DFT results

formula  symmetry  system  method  result
Al4Se4BrClI2  P1  -  PBEsol+D3(BJ)  computed smallest direct gap 1.871 eV
In4SnS4  Pa-3  -  HSE  computed smallest direct gap 2.077 eV; hole mass (harmonic mean over directions) 0.569 m_e
Mg3S2Te  P-3m1  -  HSE  computed smallest direct gap 1.749 eV
Mg3HgZn4Se8  P3m1  (0001) biaxial strain, ε = -1%  HSE  computed smallest direct gap 1.526 eV; energy relative to the unstrained cell 1.749 meV/atom; mean in-plane stress, positive in tension -1.038 GPa
CdPb4S4Se  R3m  +2.25% [11-20] uniaxial strain, lateral dimensions fixed  GW (G0W0@r2SCAN)  computed smallest direct gap 0.982 eV
BaCa2GaO4F  I4/mcm  -  LDA  computed smallest direct gap 4.242 eV
ordered Mg0.5Zn0.5Te  Pmn21  -  DD-RSH-CAM  computed smallest direct gap 2.886 eV
CdZn5Te6  P3m1  -  LDA  computed smallest direct gap 0.686 eV